{"formula": "cubic NaSrIn3P4", "sg": "P-43m", "case": "(001) in-plane biaxial strain of +2%", "xc": "r²SCAN", "ρ [g/cm3]": 3.785, "⟨dNN⟩ [Å]": 2.672, "minimum distance from Na to its nearest neighbors [Å]": 2.614, "longest center-to-vertex distance in the Na coordination polyhedron [Å]": 2.614, "lattice strain perpendicular to the (001) planes [%]": -2.040}